Within HSE12, LaIrZn11 in P-1 is found to have a density of states within about 0.4 eV of the Fermi level of 0.259 states/eV per atom.
Within LDA, Pd2AgSn in Fm-3m is found to have a density of states within about 0.2 eV of the Fermi level of 0.401 states/eV per atom and a mean Fermi velocity of 8.958 10⁵ m/s.
monoclinic zirconia (110) (7.3 Å thick film) was studied in HISS, where its ionization energy equals 7.66 eV.
LaSmN2 in P4/mmm was studied in PBEsol, where its net magnetic moment equals 1.26 μB/atom.
CoNi5Cu4 (110) in P4/mmm (3.5 Å thick film) was studied in MACE-MPA-0 (machine-learned potential), where its surface energy equals 1.89 J/m2.
Within PBEsol, a neutral vacancy on the Al sublattice in Ti3MoAl2 in P-3m1 (cell size N_atoms = 54) is found to have a density of states within about 0.4 eV of the Fermi level of 0.648 states/eV per atom.
Within MACE-MPA-0 (machine-learned potential), LaCo3Rh2 in Cmmm is found to have a volume of 16.0 Å³/atom.
Within PBEsol, TaRu2In in P4/mmm is found to have a bulk modulus of 223 GPa.
Within HSE06, Co substituting for Zn in LiNbO3-type ZnGeO3 in R3c (1 in 8) (remark: doubtful: it includes the strain energy of another functional's geometry) is found to have a substitution energy of -0.13 eV.
CuAgAl2Te4 in I-4 was studied in HSE06, where its bulk modulus equals 46 GPa.
Within r2SCAN, the (001) surface of MgB2C2 in Pnnm (9.7 Å film) is found to have an electron affinity of 3.55 eV.
O-site H (site 1 of 3) in SiO2 (silica) in Ama2 (1-in-32 replacement) was studied in DD-PBE0 (remark: doubtful), where its calculated widest gap near the Fermi level equals 4.945 eV. In the lab, undoped SiO2 (hexagonal, P3121) shows a band gap of 8.9 eV (direct).
The (110) surface of TiVO4 in Pmc21 (10.4 Å film) was studied in BEEF-vdW, where its largest spin moment on one atom equals 1.011 μB.
Within HSE06+D3, an atomically thin sheet of ordered GaSe0.75S0.25 in Pmc21 (1L) is found to have a mean distance to the nearest neighbour of 2.413 Å, a height between the outermost atoms of 4.807 Å, a lattice constant a of 3.719 Å and a lattice constant b of 6.440 Å.
TiTaMo4 (100) in Cmmm (8.9 Å thick film) was studied in HSE06 (remark: doubtful), where its density of states within about 0.2 eV of the Fermi level equals 0.643 states/eV per atom.
Within PBEsol, N-site P (site 2 of 2) in Y5ScN6 in C2/m (1-in-24 replacement) is found to have a substitution energy of 2.29 eV.
Within r2SCAN+SOC, Zr2PtGe (010) in P21/m (7.8 Å thick film) is found to have a work function of 3.83 eV.
Within HSE06, scheelite-type barium molybdate is found to have a calculated band gap of 5.73 eV. In experiments on it, the optical gap is 4.5 eV (scheelite, powder, ball-milled 5 h at 500 rpm, crystallite size 24 nm, UV-Vis absorption).
Within r2SCAN, Zr3V2C5 in C2/m is found to have a lattice constant a of 10.56 Å, a lattice constant b of 3.193 Å and a lattice constant c of 7.757 Å.
Within PBEsol, Pd4In3 in R-3 is found to have a density of states within about 0.4 eV of the Fermi level of 0.374 states/eV per atom.
Within PBEsol, Zr2VC (11-20) in P63/mmc (8.0 Å thick film) is found to have a work function of 2.97 eV.
W-site Re (next to 3 Mo, 4 Ta and 7 W) in Ta2W4Mo in R-3m (1-in-16 replacement) was studied in HSE06, where its substitution energy equals -0.69 eV.
Mo-site Co in beta-Mn-type Mo3Al2C (1-in-12 replacement) was studied in OFR2, where its density of states within about 0.4 eV of the Fermi level equals 0.630 states/eV per atom.
Within PET-OMat-S (machine-learned potential), ScZr5Ru4 in P4/mmm is found to have a shear modulus (Hill average) of 56.14 GPa, a Young's modulus (Hill average) of 145.6 GPa, an elastic constant C11 of 269.8 GPa, an elastic constant C12 of 77.45 GPa, an elastic constant C13 of 75.68 GPa and an elastic constant C33 of 135.4 GPa.